DFT results

formula  symmetry  method  result  lab value
LiCaAs  Pnma  the RPA on formation and cohesion (on r²SCAN's orbitals)  RPA cohesive energy 3.11 eV/atom  -
orthorhombic Ca$_2$Ga$_2$O$_5$  Ima2  the RPA on formation and cohesion (on r²SCAN's orbitals)  RPA cohesive energy 4.99 eV/atom; compound formation energy from RPA total energies -2.67 eV/atom  -
hexagonal In$_2$Pt$_3$  P6$_3$/mmc  the RPA on formation and cohesion (on r²SCAN's orbitals)  RPA cohesive energy 4.89 eV/atom  -
half-Heusler LiMgSb  -  the RPA on formation and cohesion (on r²SCAN's orbitals)  RPA cohesive energy 2.57 eV/atom; compound formation energy from RPA total energies -0.721 eV/atom  -
tetragonal AlBCu$_2$Se$_4$  I$\bar{4}$  the RPA on formation and cohesion (on r²SCAN's orbitals)  RPA cohesive energy 3.65 eV/atom; compound formation energy from RPA total energies -0.54 eV/atom  -
orthorhombic B$_3$H$_8$Na  Pmn2$_1$  the RPA on formation and cohesion (on r²SCAN's orbitals)  RPA cohesive energy 3.22 eV/atom; compound formation energy from RPA total energies -0.19 eV/atom  -
Pt8In  I4/mmm  the RPA on formation and cohesion (on r²SCAN's orbitals)  RPA cohesive energy 5.45 eV/atom  -
monoclinic BaS$_4$Sn$_3$  Pm  the RPA on formation and cohesion (on r²SCAN's orbitals)  RPA cohesive energy 3.81 eV/atom  -
monoclinic AgPd$_4$Te  P2$_1$/m  the RPA on formation and cohesion (on r²SCAN's orbitals)  RPA cohesive energy 3.42 eV/atom; compound formation energy from RPA total energies -0.209 eV/atom  -
olivine-type LiMgO$_4$P  -  the RPA on formation and cohesion (on r²SCAN's orbitals)  RPA cohesive energy 5.08 eV/atom; compound formation energy from RPA total energies -2.80 eV/atom  -
RaCoF6  R-3m  the RPA on formation and cohesion (on r²SCAN's orbitals)  RPA cohesive energy 3.87 eV/atom  -
24R-SiC  R3m  the RPA on formation and cohesion (on r²SCAN's orbitals)  RPA cohesive energy 6.13 eV/atom; compound formation energy from RPA total energies -0.35 eV/atom  SiC (phase not stated): formation enthalpy = -15 kcal/mol (298 K); SiC (β, F-43m): cohesive energy = 300 kcal/mol